Calculated properties

Compound  Space group  System  Functional  Remark  Substitution energy [eV]
CoPt2Ni2  I4mm  Ag substituting for Pt (next to 4 Co, 4 Ni and 4 Pt), 1 in 10  r2SCAN meta-GGA  -  1.02
CuAu-type copper indium sulfide  -  point defect Fe<sub>In</sub>, substituted fraction x = 1/8  r2SCAN meta-GGA  -  0.61
SnTi<sub>3</sub>  Pm-3m  point defect In<sub>Sn</sub>, substituted fraction x = 1/8  MACE-MPA-0 (machine-learned potential)  -  0.66
Ti<sub>4</sub>C<sub>2</sub>SbP  P-6m2  point defect Sn<sub>Sb</sub>, substituted fraction x = 1/4  HSE06 hybrid DFT  doubtful: it includes the strain energy of another functional's geometry  -0.27
RuMoTaTi  F-43m  point defect W<sub>Mo</sub>, substituted fraction x = 1/8  DFT (PBEsol)  -  0.37
MgSc2CSn  P2/m  Ca substituting for Mg, 1 in 6  r2SCAN meta-GGA  -  0.10
CaAs<sub>2</sub>  Pnma  point defect Te<sub>As</sub> (7-fold site), substituted fraction x = 1/16  DFT (PBEsol)  -  0.32
Cu<sub>2</sub>C<sub>3</sub>S<sub>3</sub>  P-1  point defect Ca<sub>Cu</sub> (site 2 of 3), substituted fraction x = 1/8  DFT (PBEsol)  -  -3.21
Nb<sub>2</sub>TaSiC<sub>4</sub>  P3m1  point defect N<sub>C</sub> (next to 3 Nb and 1 Si), substituted fraction x = 1/16  DFT-LDA  doubtful: it includes the strain energy of another functional's geometry  -2.50
W<sub>2</sub>V<sub>5</sub>Ti  I4/mmm  point defect Sc<sub>Ti</sub>, substituted fraction x = 1/4  r2SCAN meta-GGA  -  1.13
B2 InPd  -  point defect W<sub>In</sub>, substituted fraction x = 1/16  r2SCAN+SOC  -  3.27
rocksalt scandium monosulfide  -  point defect Mg<sub>Sc</sub>, substituted fraction x = 1/16  AM05  doubtful: it includes the strain energy of another functional's geometry  1.18